Simulation summary

| formula | space group | system | theory | remark | result |
|---|---|---|---|---|---|
| wurtzite GaN | P63mc | gallium vacancy defect, charge -1, spin 1, about Cs symmetry, nucleus: Ga with 4 N at 1.87 to 2.01 Å, 4.68 Å from the atom with the most spin | PBEsol on HSE06 geometries | - | quadrupole coupling eQVzz/h of ⁶⁹Ga -24.7 MHz; net spin on the atom (in its Voronoi cell) 0.004 electrons |
| beta-Ga2O3 | C2/m | nitrogen–nitrogen complex (N_O–N_O), charge +1, spin 1/2, on the O site with 3 Ga at a mean 1.87 Å and the O site with 3 Ga at a mean 1.87 Å, about C2h symmetry, nucleus: Ga with 6 O at 1.93 to 2.08 Å, 3.74 Å from the atom with the most spin, mean of 4 alike | PBEsol on HSE06 geometries | this charge is never the stable one | quadrupole coupling eQVzz/h of ⁶⁹Ga 11.7 MHz; net spin on the atom (in its Voronoi cell) 0.000 electrons |
| InGaZnO4 | P2/m | lithium–hydrogen complex (Li_Zn–H_i), Ga and Zn ordered in rows, charge +1, spin 1/2, about C1 symmetry, nucleus: Ga with 5 O at 1.85 to 2.10 Å, 1.98 Å from the atom with the most spin | DFT-HSE06 | - | quadrupole coupling eQVzz/h of ⁶⁹Ga 23.8 MHz; field-gradient asymmetry η 0.54; net spin on the atom (in its Voronoi cell) -0.010 electrons; net s spin on the atom (in its PAW sphere) -0.004 electrons; net p spin on the atom (in its PAW sphere) -0.008 electrons; net d spin on the atom (in its PAW sphere) -0.001 electrons |